DFT results

* HfTiV10 in C2/m: r2SCAN (remark: doubtful: the cell and its end members may not have kept one structure) E_mix (ref. TiV₅ and HfV₅, both Cmmm) 3.979 meV atom⁻¹
* AlBP₂ in Pmn2₁, (100) facet, 8.6 Å thick film: r2SCAN+D3(BJ) electron affinity χ 3.86 eV